{"compound": "an As vacancy near the interface of HfO2 on GaAs(110)", "system": "3.1 Å into the GaAs from interface 1, the upper (110) face of GaAs against HfO2, at a site bonded to 4 Ga", "method": "HSE06 hybrid DFT", "remark": "one site in one model; a metastable level; the defect moves or rebonds away from this site; not converged with the cell's size; this method missed its lab check", "Fermi level position above the GaAs VBM where the stable charge state changes between -2 and -3 [eV]": 0.87, "(-2/-3) charge transition level below the CBM of GaAs [eV]": 0.38, "E_t − E_v (-2/-3), a-HfO2 [eV]": 4.33, "trap level (-2/-3) below E_C of a-HfO2 [eV]": 1.23}
{"compound": "near-interfacial O vacancy in the Al2O3/GaAs(001) heterostructure (As-terminated substrate)", "system": "interface 1 (upper GaAs(001), As-terminated, against Al2O3) + 2.2 Å into a-Al2O3, site with 4 bonded Al", "method": "HISS", "remark": "one site in one model; a metastable level in HSE06; a nearby site is lower; a lower state of another sort isn't counted; includes a wider rearrangement of the stack; not converged with the cell's size; a lower structure may be missing; the same calculation in HSE06 missed its lab check", "Fermi level position above the GaAs VBM where the stable charge state changes between +2 and +1 [eV]": 0.38}
{"compound": "vacant As site close to the coherent, pseudomorphic In0.5Ga0.5P/GaAs(001) interface", "system": "in GaAs, 2.1 Å from interface 1, bonded to 4 Ga atoms", "method": "r2SCAN meta-GGA", "remark": "one site in one model; a metastable level in HSE06; the same calculation in HSE06 missed its lab check", "Fermi level position above the GaAs VBM where the stable charge state changes between +1 and 0 [eV]": 0.50, "Fermi level position above the GaAs VBM where the stable charge state changes between 0 and -1 [eV]": 0.49}